Calculated properties

## gas-phase ReF6···AlCl3 adduct formed prior to ligand exchange to ReClF5 and AlCl2F, S = 1/2
ωB97X-D3(BJ) results
S − ΣS(free reactants) at 298 K, 1 bar: -151.3 J/(mol K)
Hirshfeld group charge Q of the atoms originating from the first reactant: 0.29 e
net spin population on the first reactant fragment: 1.00

## Ru [#194], decohesion at a (0001) layer of gallium atoms substituting for ruthenium, 3.95 Ga per nm² or 1 per 4 primitive cells of the plane, neutral cell, cut between atomic planes 2.13 Å apart
r²SCAN+rVV10 on r²SCAN geometries results
remark: not checked against measurements; r2SCAN probably overstates the clean faces' magnetism
change in work of separation per Ga solute atom vs. the undoped crystal, without surface relaxation: -1.49 eV
σ$_{max}$ of the rigid traction–separation curve (estimated at the r²SCAN peak position): 36.4 GPa
estimated change in peak cohesive stress (σ$_{max}$ − σ$_{max}$,pure)/σ$_{max}$,pure at the r2SCAN peak-traction opening: -13.4 %

## cubic In$_2$O$_3$, missing indium atom paired with a titanium dopant on an indium site, on the In site with 6 O neighbours at a mean 2.18 Å and the In site with 6 O neighbours at a mean 2.19 Å, net spin 1 μB at charge -1 and 0 μB at charge -2, in a metastable form at charge -1
HISS + one-dimensional multiphonon theory with HSE06 coupling results
remark: one charge is never the lowest (negative U); the host also self-traps holes; from an extrapolated curve; near or past the s-wave limit, so it only shows fast capture; such values missed their lab check badly, and real capture can be far faster
hole capture cross section by direct multiphonon emission at 300 K for the defect in charge state -2: 1.2e-14 cm²

## β-Si3N4(0001) with 6.0 NH2 and 6.0 NH per nm², band of the bend of CH bonded to two C and Ru (mixed with the C-C stretch of CH bonded to two C and Ru; the highest in wavenumber of 7 such; 2 modes per cell) at the reacting site after the step Ru(chd)(CO)3 → Ru(chd)(CO)2* + CO (chd = 1,3-cyclohexadiene), 1.5 nm² cell
PBEsol results
remark: such values missed their lab check in r2SCAN+rVV10; the product may have lower forms
harmonic freq. (intensity-weighted avg.): 1386 cm^-1

## the reaction IrO2* → IrO* + O* on Ir(100)
r²SCAN+rVV10//rev-vdW-DF2 results
remark: the same calculation in rev-vdW-DF2 missed its lab check
barrier height from the adsorbed reactant to the transition state: 0.39 eV

## bare Ta(110), ordered monolayer of the phosphonic acid C6H2F5O3P (R-PO(OH)2 → RPO3H* + ½ H2, R = pentafluorophenyl), 3.26 molecules per nm², 2 per cell
BEEF-vdW on rev-vdW-DF2 geometries results
remark: this kind of calculation missed its lab check; such changes were mostly too negative
WF shift vs. uncoated substrate: -1.07 eV

## cubic GaAs, zinc dopant on a gallium site paired with a sulfur dopant on an arsenic site, in its lowest form at each charge
HSE06 results
relaxation volume of the defect with charge 0: -4.4 Å³
rate of change of formation energy with (001) in-plane biaxial tensile strain at charge 0: 23 meV/%
dE_f/dε (uniaxial stress ∥ [110], tensile ε > 0, q = 0): 11 meV/%

## anatase TiO2 with 1 Bi for Ti and 1 F for O in 16 formula units, lowest arrangement found, stress-free, space group Pm, the ideal anatase cell's axes a ≤ b
PBEsol results
remark: the same calculation in r2SCAN+rVV10 missed its lab check; functionals give different space groups; the cell is polar, so this may be a frozen ferroelectric's response
soft-mode wavenumber along a: 228 cm^-1
frequency of the soft mode polarized along b: 234 cm^-1
ω$_{soft}$ (E ∥ c): 249 cm^-1
proportion of the ionic dielectric response along a arising from the soft phonon: 0.28
relative contribution of the soft mode to the lattice dielectric constant along b: 0.33
c-axis soft-mode contribution normalized to the c-axis ionic dielectric constant: 0.11

## sigma-9 (114)[1$\bar{1}$0] symmetric tilt grain boundary in bcc Mo containing Ir, most stable site, one solute atom per 0.84 nm²
r2SCAN results
shortest Ir-Mo distance from the solute: 2.52 angstrom
net atomic charge of the Ir solute (Bader): -1.54 e
site volume of the Ir solute from Voronoi tessellation: 14.8 Å³

## amorphous indium gallium oxide with an atomic In:Ga ratio of 3:1, metal atom (of those within 4 Å) whose 1s level changes most at interstitial H (charge +1)
r2SCAN results
remark: such values missed their lab check, which had only other elements; a learned potential made the glass; some sites include a lasting rearrangement of the glass
¹¹⁵In NMR quadrupolar coupling magnitude abs(C_Q), averaged over 25 In sites: 181 MHz
min abs(C_Q) for ¹¹⁵In over 25 sites where that atom is In: 55 MHz
¹¹⁵In nuclear quadrupole coupling constant C_Q (absolute value, maximum over 25 indium sites): 329 MHz
1σ width of the distribution of indium-115 quadrupolar coupling (C_Q) magnitudes over 25 In sites: 64 MHz
mean abs(C_Q) of ¹¹⁵In bonded to 5 O (8 sites): 171 MHz
mean abs(C_Q) of ¹¹⁵In bonded to 6 O (15 sites): 186 MHz

## subsurface interstitial O under the N-terminated ε-TaN(10-11) surface, 1.2 O atoms/nm², most stable site 2.15 to 4.3 Å deep
RPBE on rescaled rev-vdW-DF2 geometries results
remark: the same calculation in rev-vdW-DF2 missed its lab check on pure metals
reaction energy for H$_2$O(g) → O(absorbed) + H$_2$(g) (negative if exothermic): 0.69 eV
ΔE relative to on-surface O: 2.66 eV

## Ti at the coincidence interface of Cu(111) with two sheets of graphene, one solute atom per 0.66 nm², matched at 12:13 surface cells, rotated by 16.1°, graphene strained by -1.5% and -1.5%
RPBE+D4 results
remark: the same calculation in r2SCAN missed its lab check; an idealized interface, with no sites tried inside the graphene; its dispersion energy is unsure; its electronic state is unsure
Rice-Wang work-of-separation change ΔW$_{sep}$ per segregated atom ending up on the exposed graphene (positive if strengthening): 3.64 eV